DFT results

Compound & Space group & Case & Method & Remark & Result \\
\hline
Ni3In2Sb2 & Cm & cobalt atom occupying a nickel lattice site (next to 3 In, 2 Ni and 3 Sb), with 16.7% cobalt & DFT (PBE) & - & density of states N(E) averaged over approximately E_F ± 0.4 eV 0.554 states/eV per atom \\
CdMnS2 & R3m & neutral manganese-site vacancy, 28-atom simulation cell, with respect to the elemental phases & DFT (PBEsol) & - & formation energy E_f 1.4 eV \\
MnZnOS & P3m1 & - & DFT (PBE) & - & average volume per atom 17 Å³ per atom \\
YInN2 & P4/mmm & (110) surface, 7.2 Å film & DFT (r2SCAN) & - & specific surface energy 1.0 J/m² \\
Sc2Ge2Te5 & P-3m1 & arsenic atom occupying a tellurium lattice site (next to 6 Ge), 1 out of 20 & MACE-MPA-0 (machine-learned potential) & doubtful: it includes the strain energy of another functional's geometry & substitutional energy 0.4 eV \\
Be2GaTi3(10-10) surface & P-3m1 & d_slab = 11.0 Å & DFT (PBEsol) & - & computed bandgap energy 0.0 eV \\
Mg2Ge3O8 & - & (100) film, about 10 Å thick (on the ordered crystal's own axes) & PBE+D3(BJ) & - & ionization potential (IP) 5.5 eV \\
ordered Cd0.5Zn0.5Te(11-20) surface & R3m & d_slab = 8.9 Å & PBE0@PBE & - & electron affinity χ 3.0 eV \\
In3PSb2 & Pmm2 & - & SevenNet-l3i5 (machine-learned potential) & - & E_f -0.1 eV per atom \\
Fe3Co2Pt(1 0 0) surface & P2/m & d_slab = 6.3 Å & DFT (PBE) & - & mean nearest-neighbour distance 2.438 Å; geometric slab thickness excluding atomic radii 4.206 Å; shortest interatomic distance 2.346 Å \\
Sb4SeSTe4 & - & freestanding sheet & DFT (PBEsol) & doubtful & electron affinity χ 4.8 eV \\
ordered MoSe1.5Te0.5 & P3m1 & neutral molybdenum-site vacancy (next to 3 Se and 3 Te), 24-atom simulation cell, with respect to the elemental phases & DFT (LDA) & doubtful: it includes the strain energy of another functional's geometry & formation energy E_f 3.7 eV \\